Calculated properties

Experiment gives Nb2Sr2O7 (Cmc21) a refractive index of 2.17 (at 589 nm, greatest principal value). Within r2SCAN, of the electrons alone, at long wavelengths, Nb$_{2}$Sr$_{2}$O$_{7}$ [#36] is found to have a refractive index anisotropy (Δn) of 0.129 and a RI of 2.087.

Within Boltzmann equation in PET-MAD, on a structure that the potential relaxed and DFT didn't, IrRhAg$_{2}$O$_{4}$ [#162] (temperature: 300, grain: 50) is found to have an off-diagonal share of the lattice thermal conductivity at 300 K in an MLIP-based BTE calculation of 1.85 %, a fraction of the scattering of heat-carrying phonons arising from four-phonon (4ph) processes at 300 K in a Boltzmann transport calculation with a machine learning interatomic potential (MLIP) of 12.2 %, a thermal-conductivity-weighted median phonon mean free path at 300 K from the BTE with a machine-learning interatomic potential of 81.6 nm, a phonon thermal conductivity along a at 300 K from the BTE with MLIP force constants of 30.51 W m-1 K-1, a b-axis lattice thermal conductivity at 300 K (machine-learned interatomic potential, phonon BTE) of 30.51 W m-1 K-1 and a lattice thermal conductivity κ$_{L}$ in the c direction at 300 K from the phonon BTE with a machine learning interatomic potential of 18.34 W m-1 K-1.